formula	symmetry	system	theory	remark	result
CaGa5	P6/mmm, #191	(11-20) face	r2SCAN+rVV10	-	specific surface energy 0.55 J m-2
SrMn3Al9	C2/m, #12	-	r²SCAN	-	bulk elastic modulus 78 GPa
Nb3W5	R-3m, #166	-	r²SCAN	-	modulus of rigidity (G) 104 GPa; modulus of elasticity 276 GPa
Fe2Co5Sn	Pbam, #55	(201) face	r²SCAN	-	work function Φ 4.57 eV
Na2Ba6Nb2O9(PO4)2	P-3m1	-	r²SCAN	-	theoretical density 5.40 g/cc; E_hull (compound itself excluded from the hull) -27 meV per atom; cohesive energy per atom 5.89 eV per atom
C14 FeBe2	P63/mmc	(10-10) surface	r²SCAN	-	specific surface energy 3.05 J m-2
Al2Si2O7	C2/c	(11-1) surface	r2SCAN+rVV10	-	specific surface energy 1.27 J m-2
half-Heusler FeTiTe	-	-	r²SCAN	-	net magnetization 0.00 μB/atom
Ba17PbCr12S36	C2, #5	(310) face	r²SCAN	-	specific surface energy 0.58 J m-2
Tb5NiPb3	P6_3/mcm, #193	(0001) face, NSP calculation	r²SCAN	perhaps lowered by a distortion	specific surface energy 1.02 J m-2
Ga16MoSi15O48	P312, #149	-	r²SCAN	the magnetic order is undecided	highest magnetic moment on any atom 1.01 μ_B; magnetic polarization J 0.03 T; energetic preference for ferromagnetism over the lowest-lying alternative ordering 0.0 meV per magnetic atom
Mg7Pd2Ga2	C2/m, #12	(100) face	r²SCAN	-	work function Φ 3.75 eV
Y2Te5O13	P-1	-	HSE06	-	cell volume per atom 15.9 Å^3/atom
Ca5Sb2Te2	Cmce, #64	-	r2SCAN+rVV10	-	modulus of rigidity (G) 24 GPa; modulus of elasticity 61 GPa
BaRhZn3	Imma, #74	(110) face	r2SCAN+rVV10	-	specific surface energy 1.12 J m-2
Zn4Ta2O9	P-3c1	-	HSE06	-	computed E_gap 4.77 eV
Sc5ZrN4	Cm, #8	-	PBEsol	-	heat of formation -1.68 eV per atom
Li2Ag5Cd5	C2/m, #12	-	r2SCAN+rVV10	-	elongation of the equilibrium crystal shape 1.01; equilibrium crystal shape (ECS) flatness 1; area-weighted mean surface energy from the Wulff construction 0.991 J m-2; E_f of a 5 nm nanoparticle 0.013 eV per atom; ECS sphericity 0.95
Ga3Ru(NO2)4(NO3)16	C2	(001) surface	r2SCAN+rVV10	may be polar	specific surface energy 0.32 J m-2
Cd4GeSe6	Cc, #9	neutral Cd vacancy, μ_Cd at the Cd-rich limit	r2SCAN+rVV10	-	formation energy E_f 3.03 eV
LiCu2P2	I4/mmm, #139	-	r²SCAN	-	modulus of rigidity (G) 41 GPa; modulus of elasticity 108 GPa
Cu7Ge3	C2/m, #12	(001) face	r²SCAN	-	work function Φ 4.73 eV
ErCo2Si2	I4/mmm	(103) surface, no spin	r²SCAN	-	work function Φ 4.22 eV
Zr2SiAsSe2	P-4m2, #115	(001) face	r²SCAN	-	specific surface energy 0.07 J m-2
LaNbN2	P6_3/mmc, #194	-	r²SCAN	-	heat of formation -1.35 eV per atom
CuMgInTe3	C2221	(101) surface	r2SCAN+rVV10	-	specific surface energy 0.46 J m-2
Cr6Ni16Si7	Fm-3m, #225	-	r²SCAN	-	cell volume per atom 11.6 Å^3/atom
GeSiSe4	I-4	(101) surface	r²SCAN	-	specific surface energy 0.51 J m-2
CuAu-ordered InGaP2	P-4m2	start: r²SCAN, carriers: holes	G0W0 from r2SCAN	-	hole mass m_h at the G_0W_0 level (min. over directions) 0.43 m_0; G₀W₀ quasiparticle hole mass in the direction of largest mass 0.55 m_0; assured hole DOS mass m_dh from single-shot GW 0.51 m_0; G₀W₀ valence-band complexity factor 1.2; assured hole complexity factor (G0W0) 1.2
Ba3Au3Zn	C2/m, #12	neutral Zn vacancy	r²SCAN	-	change in total cell magnetization due to one vacancy 0.00 μ_B
MnIr2Zn	Fm-3m, #225	-	r2SCAN, from the Fermi surface	-	average plasma frequency 4.13 eV
Y4TiN5	I4, #79	(130) face	r²SCAN	-	specific surface energy 1.10 J m-2